Simulation summary

Within PBEsol on HSE06 geometries, a complex of antisite Si on the C sublattice and C-site B in 4H-CSi (P6₃mc, hexagonal) (4H polytype, charge 0, spin 1/2, on the quasi-cubic site of C and the quasi-cubic site of C, about C1 symmetry, nucleus: Si with 4 C at 1.88 to 1.89 Å, 4.78 Å from the atom with the most spin) (remark: the isotropic part lacks core polarization) is found to have a ²⁹Si Fermi contact term of -9.96 MHz and a ²⁹Si anisotropic hyperfine parameter b (with A∥ = a + 2b) of -1.81 MHz.